Simulation summary

[ωB97X-D3(BJ)] gaseous FeCpEt(CO)2⁻, doublet, anion of: dicarbonyl(cyclopentadienyl)(ethyl)iron: minimum center–ligand bond length r(Fe–C) = 1.752 Å, longest Fe–C distance from the central atom to a ligand = 2.347 Å, smallest angle between two Fe–C bonds at the same Fe atom = 88 degrees, largest C–Fe–C bond angle = 96 degrees, minimum C–Fe–Cp angle = 122 degrees, largest C–Fe–cyclopentadienyl angle = 126 degrees